Formula, Space group, Case, Functional, Remark, Electron effective mass [electron masses]
WMoSe4, "P-6m2, #187", "biaxial ε∥ = +2%, (0001) plane", GFN1-xTB (tight binding), -, 0.95
BaSr2Zr3O9, "P-3m1, #164", -, mBJ, -, 0.60
SnS2, -, "sheet, +2% biaxial strain in its plane", TPSS, -, 0.40
Al5Cl9, R-3c, at 6 GPa, r²SCAN, -, 0.45
Sr3HfSnO7, "I4mm, #107", "biaxial ε∥ = +1.5%, (001) plane", revPBE, -, 0.48
Ga5Al3N8, "Cm, #8", "biaxial ε∥ = +2.4%, (001) plane", LDA, -, 0.21
GeBi2As2I2, "R-3m, #166", -, r2SCAN+rVV10, doubtful: the gap is so narrow that the bands may be inverted, 0.09
Al2TeSe, "R3m, #160", -, r2SCAN+rVV10, -, 0.41
n = 2 Ruddlesden–Popper Sr3Ti2O7, -, "biaxial ε∥ = -2%, (001) plane", AM05, -, 0.55
Li3BiO4, "Pmn21, #31", -, RPBE, -, 0.61
LaAs3O8, "Cm, #8", -, GGA-PBEsol, -, 1.35
NaCuNb2O6, R3, -, mBJ, doubtful, 1.65
MnZnTe2, "P-4m2, #115", "biaxial ε∥ = -1.5%, (001) plane", GGA-PBEsol, -, 0.64
BST 50/50, "Fm-3m, #225", "biaxial ε∥ = +1%, (001) plane", GGA-PBEsol, -, 0.57
Au4OS, "P-43m, #215", -, rSCAN, -, 0.49
Y2In3AlN6, "Cm, #8", -, r²SCAN, -, 0.12